1. O_3≡Si• center near the Si(001)/nitrided SiO2 interface, 5.8 Å into the amorphous SiO2 from interface 1, total charge 0, reaction: Si• + H2 → Si-H + H: r2SCAN meta-GGA (remark: one path at one site in one model; the same calculation in HSE06 missed its lab check) energy of the reaction-path starting point relative to the neutral dangling bond and H2 at infinite separation 0.52 eV, ΔE_TS vs. DB⁰ + H2(g) 0.90 eV, energy change from the isolated neutral dangling bond and gaseous H2 to the final state 0.70 eV, asymptotic reaction energy (separated reactants to separated products) 0.56 eV